DFT results

Crystal & Symmetry & Functional & Result \\
\hline
half-Heusler TiPtGe & F-43m & mBEEF & volume 17.2 Å³ per atom \\
Na$_2$In$_3$Br$_4$Cl & C2/m, no. 12 & PBEsol & hole mass (harmonic mean over directions) 0.838 m_e; shear modulus (Hill average) 7.20 GPa; Young's modulus (Hill average) 19.07 GPa; highest zone-centre vibration of the computed cell 159.5 cm⁻¹; energy of mixing from Na2In3Br5 and Na2In3Cl5 in the C2/m structure 4.084 meV/atom; Poisson's ratio (Hill average) 0.324 \\